intermetallic Cu<sub>2</sub>CoAl<sub>4</sub> in #123 by MACE-MPA-0 (machine-learned potential) => atomic volume 13.9 Å^3/atom
Te in #221, at 1.5 GPa by vdW-DF3-opt2 => density of electronic states g(E) within roughly 0.2 eV on either side of the Fermi level 0.542 states/eV per atom, Fermi-surface average of v<sub>F</sub> 16.18 10⁵ m/s